First-principles data

## Ag$_4$Au$_5$Pt(101) (P4/mmm, No. 123), 11.3 Å film
r2SCAN results
average distance from each atom to its closest neighbor: 2.813 Å
slab thickness between the outermost nuclei: 10.64 Å
smallest interatomic separation: 2.754 Å

## PbSnSTe (P21/m)
PBEsol results
cell volume per atom: 28 Å³ per atom

## Rh$_3$Zr$_3$Hf$_2$(100) (Immm, No. 71), 6.8 Å film
HSEsol results
calculated VBM–CBM gap: 0.0 eV

## Ta$_2$NiO$_6$ (P4$_2$/mnm, No. 136), Cr substituting for Ni (Cr$_{Ni}$), 12.5% Cr
PBEsol results
total spin magnetic moment of the cell: 16 Bohr magnetons
maximum local spin moment: 2.471 Bohr magnetons

## ZrSnBr$_6$ (C2/m, No. 12), Sb substituting for Sn (Sb$_{Sn}$), 1 in 4
LDA results
total spin magnetic moment of the cell: 1 Bohr magnetons
maximum local spin moment: 0.192 Bohr magnetons

## RuWHfC (P$\bar{6}$m2, No. 187), Mo substituting for W (Mo$_{W}$), 1 in 8
r2SCAN results
density of states N(E) averaged over approximately E$_F$ ± 0.4 eV: 0.510 states/eV per atom

## Hf2Ni2Zn3 (C2/m)
PBEsol results
minimum optical phonon frequency ω$_{min}$ at the Γ point (imaginary modes negative): 106.7 1/cm

## Ga$_2$Mg$_3$Ba (C2/m, No. 12)
HSE06 results
calculated VBM–CBM gap: 0.0 eV